DFT results

Compound, Symmetry, System, Theory, Remark, Result
Al2BNP2, Cm, -, r²SCAN, doubtful, mean electron mass 0.32 electron masses
CsRb2InBr4, P2/m, -, PET-OMat-S (machine-learned potential), -, volume 43.7 Å³ per atom
Mo4ZnSiC2, P-6m2, -, SOGGA11, -, volume 13.3 Å³ per atom
Mg6ZnO7, I4/mmm, under biaxial strain of +1.6% in the (110) plane, GGA-PBEsol, -, lowest optical phonon at the zone centre (negative if imaginary) 103.9 cm⁻¹; mean lattice thermal conductivity at 300 K 16.59 W/(m K); lattice thermal conductivity across the c axis at 300 K 19.73 W/(m K); mean lattice thermal conductivity at 300 K with a single isotope of each element 17.28 W/(m K)
Zn2SSe, P3m1, under biaxial strain of +1% in the (0001) plane, GGA-PBEsol, -, volume 21.1 Å³ per atom
ZnInGaTe2Se2, C2, -, N12, -, longitudinal speed of sound in a polycrystal 3.238 km/s; transverse speed of sound in a polycrystal 1.851 km/s; elastic Debye temperature 199.8 K
WGe, P4/nmm, -, PET-MAD-S 1.6 (machine-learned potential), -, volume 15.1 Å³ per atom
AlScIrPt, F-43m, with the lattice vectors of MgScIrPt, r²SCAN, -, "density of states within about 0.2 eV of the Fermi level 0.572 states/eV per atom; mean Fermi velocity 5.364 10⁵ m/s; Drude plasma energy (mean over directions) 5.823 eV; resistivity times mean free path, ρλ (mean over directions) 9.515 10⁻¹⁶ Ω m²"
HfTiAu2, P4mm, -, PET-MAD-S 1.6 (machine-learned potential), without LO-TO splitting, top optical phonon 241 cm⁻¹
HgZn2S3, P6_3mc, -, DD-PBE0, -, calculated band gap 1.78 eV
Nb4Rh4SbP3, P-43m, -, GGA-PBEsol, -, shear modulus (Hill average) 19.78 GPa; Young's modulus (Hill average) 57.36 GPa; elastic constant C11 204.1 GPa; elastic constant C12 183.4 GPa; elastic constant C44 30.46 GPa; Poisson's ratio (Hill average) 0.450
TaMo3, Immm, sheared by +3% between the [010] and [001] axes, EAM (force field), -, lowest optical phonon at the zone centre (negative if imaginary) 136.4 cm⁻¹
FeRuSi8, Cmmm, -, HSE, -, lowest optical phonon at the zone centre (negative if imaginary) -163.8 cm⁻¹
In2Ge2Ga2Te5Se, Amm2, -, PET-MAD-S 1.6 (machine-learned potential), -, volume 27.3 Å³ per atom
Mg2AgInS4, Cm, -, r²SCAN, -, mean electron mass 0.23 electron masses
Heusler FeCo2In, -, -, SevenNet-l3i5 (machine-learned potential), -, energy of formation 0.02 eV per atom
Mg3Cd2HgS6, P3m1, -, r²SCAN, -, energy of formation -1.14 eV per atom
LaTi3, P-6m2, -, r²SCAN, -, volume 20.8 Å³ per atom
Cu2SiSe3, Imm2, -, MS2, -, density of states within about 0.2 eV of the Fermi level 0.067 states/eV per atom
Al2NP, Cm, under uniaxial strain of -2% in the [100] direction, r²SCAN, -, volume 14.5 Å³ per atom
HfTa2NbC4, Pmm2, -, GGA-PBEsol, -, volume 11.2 Å³ per atom
Fe3CoNi, Cmcm, -, LDA (VWN), -, density of states within about 0.4 eV of the Fermi level 1.247 states/eV per atom; spin polarisation near the Fermi level -29.10 %; largest spin moment on one atom 2.450 μB
OsAlCl6, R-3m, -, MVS, not the ground state, net moment 0.00 μB per atom
scandium aluminate (ScAlO3), R32, -, GGA-PBEsol, -, energy of formation -3.28 eV per atom